compound & system & method & proportion of Pd 4d character in the vertically ionised molecular orbital [%] & proportion of P 3p character in the vertically ionised molecular orbital [%] & proportion of P 3s character in the vertically ionised molecular orbital [%] & proportion of Pd 5s character in the vertically ionised molecular orbital [%] & proportion of F 2p character in the vertically ionised molecular orbital [%] & RMS radius of the vertically ionized orbital [Å] \\
\hline
gaseous Pd(PF3)2 & name: bis(trifluorophosphine)palladium & ωB97M-V//ωB97X-D3(BJ) & 64 & 11 & 8 & 8 & 4 & 1.4 \\